Simulation summary

With HSE06, we obtain for a P-on-N substitution complexed with a Mn-on-Ga substitution in alpha-gallium(III) nitride (charge +1, spin 3/2, about Cs symmetry, nucleus: Ga with 4 N at 1.93 to 1.98 Å, 3.28 Å from the atom with the most spin, mean of 2 alike) (remark: the isotropic part lacks core polarization) a smallest-magnitude principal value of the ⁶⁹Ga hyperfine tensor of 27.0 MHz, a ⁶⁹Ga principal hyperfine coupling constant (second largest in magnitude) of 27.2 MHz and a ⁶⁹Ga principal hyperfine coupling constant (largest in magnitude) of 32.2 MHz. Calculations on a Zn-on-Ga substitution complexed with an O-on-P substitution in zinc-blende gallium(III) phosphide (F-43m) (charge -1, spin 1/2, about Cs symmetry, nucleus: Ga with 3 P at 2.38 to 2.39 Å, with the most spin) with HSE06 (remark: this charge is never the stable one; the isotropic part lacks core polarization) yield a smallest-magnitude principal value of the ⁶⁹Ga hyperfine tensor of 2140 MHz, a ⁶⁹Ga principal hyperfine coupling constant (second largest in magnitude) of 2140 MHz and a ⁶⁹Ga principal hyperfine coupling constant (largest in magnitude) of 2361 MHz. Calculations on an O monovacancy complexed with an In-on-Ga substitution in monoclinic gallia (charge +1, spin 1/2, on the Ga site with 4 O at a mean 1.84 Å and the O site with 3 Ga at a mean 1.91 Å, about Cs symmetry, nucleus: Ga with 5 O at 1.90 to 2.03 Å, 3.31 Å from the atom with the most spin, mean of 2 alike) with HSE06 (remark: this charge is never the stable one; the isotropic part lacks core polarization) yield a smallest-magnitude principal value of the ⁶⁹Ga hyperfine tensor of 40.2 MHz, a ⁶⁹Ga principal hyperfine coupling constant (second largest in magnitude) of 40.7 MHz and a ⁶⁹Ga principal hyperfine coupling constant (largest in magnitude) of 64.2 MHz. Calculations on a Tc-on-Ga substitution in InGaZnO4 (indium gallium zinc oxide) (P2/m) (Ga and Zn ordered in rows, charge +1, spin 3/2, about Cs symmetry, nucleus: Ga with 4 O at 1.88 to 1.91 Å, 3.2 Å from the atom with the most spin) with HSE06 (remark: the isotropic part lacks core polarization) yield a smallest-magnitude principal value of the ⁶⁹Ga hyperfine tensor of 30.1 MHz, a ⁶⁹Ga principal hyperfine coupling constant (second largest in magnitude) of 30.3 MHz and a ⁶⁹Ga principal hyperfine coupling constant (largest in magnitude) of 34.6 MHz. With HSE06, we obtain for C on O's site next to Ga on Zr's site in monoclinic ZrO2 (P21/c) (charge +2, spin 1/2, on the O site with 3 Zr at a mean 2.09 Å, about C1 symmetry, nucleus: Ga with 1 C at 1.90 Å and 4 O at 1.93 to 2.04 Å, part of the defect, 1.9 Å from the atom with the most spin) (remark: the isotropic part lacks core polarization) a smallest-magnitude principal value of the ⁶⁹Ga hyperfine tensor of 291 MHz, a ⁶⁹Ga principal hyperfine coupling constant (second largest in magnitude) of 294 MHz and a ⁶⁹Ga principal hyperfine coupling constant (largest in magnitude) of 337 MHz. With HSE06, we obtain for a Pd-on-Ga substitution in cubic gallium(III) arsenide (charge -1, spin 1, about C3v symmetry, nucleus: Ga with 4 As at 2.42 to 2.46 Å, 4.09 Å from the atom with the most spin, mean of 3 alike) (remark: the ground state is unsure; sensitive to the k-mesh; rough, as it's sensitive to the k-mesh; the isotropic part lacks core polarization) a smallest-magnitude principal value of the ⁶⁹Ga hyperfine tensor of -14.5 MHz, a ⁶⁹Ga principal hyperfine coupling constant (second largest in magnitude) of -14.6 MHz and a ⁶⁹Ga principal hyperfine coupling constant (largest in magnitude) of -15.2 MHz.